When LiAsF4 (space group C2/m) is calculated with r2SCAN+D3(BJ), the formation enthalpy is -2.3 eV atom⁻¹. We ran DFT-PBE on HfTa2Mo3C6 (space group Pm) (remark: doubtful: it includes the strain energy of another functional's geometry) and found that its formation enthalpy is -0.4 eV atom⁻¹.